An In atom (bonded to 4 O; to 5 O without the defect; 2.56 Å from the defect) at an O vacancy (charge 0; the missing O was bonded to 1 In, 1 Ga and 2 Zn; nearest metals Ga at 1.7 Å, Zn at 1.7 Å, In at 2.6 Å, Zn at 2.8 Å and Ga at 3.7 Å) in amorphous InGaZnO4 quenched at 3 K/ps was studied in r2SCAN (remark: such values missed their lab check, which had only other elements; a learned potential made the glass), where its ¹¹⁵In quadrupole coupling C_Q (eQV_zz/h) equals -267 MHz and its asymmetry parameter η of the electric field gradient tensor equals 0.55.